- a shorted capacitor of polar (Pca21) Hf0.5Zr0.5O2 (001) between Ti-ended TiN(111) electrodes, 8 cation planes thick, ordered alloy, rock-salt TiN strained to fit the film, abrupt single-domain model, polarization counted from cubic fluorite, with Al in place of the metal of the electrode's first plane at its top interface: LDA on r2SCAN+rVV10 geometries (remark: not checked against measurements; electrons in the film probably pin an interface's barrier) up-minus-down polarization difference in n-type SBH, averaged over both electrodes 0.06 eV
- short-circuited CoSi2/o-Hf0.5Zr0.5O2/CoSi2 heterostructure (polar Pca2_1 phase, Si-terminated electrodes, all layers (001)-oriented), 8 cation planes thick, ordered alloy, fluorite-type CoSi2 strained to fit the film, abrupt single-domain model, polarization counted from cubic fluorite, with 1/2 O removed and 1/2 F added for each outermost cation at its top interface: RPBE on r2SCAN+rVV10 geometries (remark: not checked against measurements; the electrode is strained by up to 5.1%) up-minus-down polarization difference in n-type SBH, averaged over both electrodes 0.36 eV, E_up − E_down per unit area -0.15 J/m^2